the reaction Al(N(CH3)2)3* → Al(N(CH3)2)2* + N(CH3)2* on Al/Ni-terminated NiAl(110) precovered with 8.5 CO per nm², 1.64 nm² cell
functional: harmonic transition-state theory on optB88-vdW//rev-vdW-DF2
remark: the same calculation in rev-vdW-DF2 missed its lab check on clean surfaces' barriers; the surface itself rearranges; may be too fast, as any rise to the separated fragments isn't counted
log10 k_fwd (s⁻¹) at 200 °C: 1.8
log10 k_fwd (s⁻¹) at 300 °C: 3.2
log10 k_fwd (s⁻¹) at 400 °C: 4.2